Within PBEsol + Landauer transport, the (41-53) twin grain boundary in hcp ruthenium (remark: the same calculation in r2SCAN missed its lab check) is found to have an area-normalized resistance of 0.655 fΩ m², a mean probability of electron backscattering at the interface of 50.4 % and an areal Landauer conductance of 0.7697 ×10¹⁵ S/m².
As migration by the interstitial mechanism in β-Ga2O3 (space group C2/m) (path: the lowest for long-range travel along one line, charge +3) was studied in DFT (PBEsol) (remark: a rival form or path lies close; not checked against measurements), where its activation volume for migration (positive when the barrier increases with pressure) equals -7.2 Å^3, its rate of change of the diffusion barrier with equibiaxial tensile strain in the (001) plane equals 327 meV/% and its strain derivative of the migration barrier for uniaxial stress along [100] (tensile strain positive) equals 92 meV/%.
Within LAK on r2SCAN geometries, an O atom (bonded to 2 Ga and 1 Zn at 1.80 to 2.03 Å) in amorphous Ga-Zn-O with Ga:Zn = 2:1 (undefected host, quenched structure no. 2) (remark: such values missed their lab check; a learned potential made the glass) is found to have an electric quadrupole coupling constant C_Q of the O-17 nucleus of 3.63 MHz.
The hydrogen–fluorine complex (H_i–F_i) in alpha-quartz O2Si (space group P3_221) (overall spin moment 1 μB when the defect charge is +1, 0 μB when it is 0, metastable arrangement when it is 0) was studied in HSE06 hybrid DFT (remark: from an extrapolated curve; such values missed their lab check), where its structural relaxation energy of the q = +1 state from the atomic positions of the q = 0 state equals 1.62 eV and its dimensionless Huang–Rhys coupling constant S for the defect relaxing in charge state +1 from its charge 0 geometry equals 31.